Calculated properties

Within r2SCAN with spin-orbit coupling, rock-salt YBi [Fm-3m] is found to have an E_inv (r2SCAN, negative for inverted bands) of -0.21 eV.